Simulation summary

r2SCAN meta-GGA run on amorphous In-Ga mixed oxide with a molar In-to-Ga ratio of 1:5, Ga atom (bonded to 4 O; 2.61 Å from the defect) at an O vacancy holding one H (charge -1; as H on metal; the missing O was bonded to 1 In and 2 Ga; nearest metals Ga at 1.7 Å, In at 1.8 Å, Ga at 2.2 Å, Ga at 3.2 Å and Ga at 3.3 Å) (remark: not checked against measurements; a learned potential made the glass; metals trap two of the electrons, and in HSE06 such forms are almost never as stable as charge +1; without the cell's charged background, about 0.2 eV higher per unit of positive charge; with the core hole its sign may differ) finished: initial-state Ga 1s binding-energy shift (relative to its element's mean in the defect-free film) = -0.20 eV, initial-state Ga 1s binding-energy shift (relative to the same atom without the defect) = 0.02 eV
r2SCAN meta-GGA run on amorphous 1:2:1 indium-gallium-zinc oxide, Ga atom (bonded to 5 O; 3.97 Å from the defect) at interstitial H (charge +1; as a hydroxyl; nearest metals Ga at 2.4 Å, Ga at 2.4 Å, Zn at 2.6 Å, Zn at 2.7 Å and In at 2.8 Å) (remark: not checked against measurements; a learned potential made the glass; without the cell's charged background, about 0.2 eV higher per unit of positive charge; with the core hole its sign may differ) finished: initial-state Ga 1s binding-energy shift (relative to its element's mean in the defect-free film) = 0.03 eV, initial-state Ga 1s binding-energy shift (relative to the same atom without the defect) = 0.00 eV
r2SCAN meta-GGA run on am-Ga₂O₃, Ga atom (bonded to 5 O; 2.37 Å from the defect) at interstitial H (charge -1; as a hydroxyl; nearest metals Ga at 2.4 Å, Ga at 2.5 Å, Ga at 2.7 Å, Ga at 3.3 Å and Ga at 3.3 Å) (remark: not checked against measurements; a learned potential made the glass; metals trap two of the electrons; includes a lasting rearrangement of the glass; without the cell's charged background, about 0.2 eV higher per unit of positive charge; with the core hole its sign may differ) finished: initial-state Ga 1s binding-energy shift (relative to its element's mean in the defect-free film) = -0.15 eV, initial-state Ga 1s binding-energy shift (relative to the same atom without the defect) = -0.44 eV
r2SCAN meta-GGA run on amorphous 1:3:2 indium-gallium-zinc oxide, Ga atom (bonded to 4 O; 3.44 Å from the defect) at an O vacancy holding one H (charge -1; as H on metal; the missing O was bonded to 2 In, 1 Ga and 1 Zn; nearest metals Ga at 2.1 Å, In at 2.2 Å, Zn at 2.2 Å, In at 2.4 Å and Zn at 3.2 Å) (remark: not checked against measurements; a learned potential made the glass; it may ionize in a larger cell; metals trap two of the electrons, and in HSE06 such forms are almost never as stable as charge +1; without the cell's charged background, about 0.2 eV higher per unit of positive charge; with the core hole its sign may differ) finished: initial-state Ga 1s binding-energy shift (relative to its element's mean in the defect-free film) = -0.09 eV, initial-state Ga 1s binding-energy shift (relative to the same atom without the defect) = -0.10 eV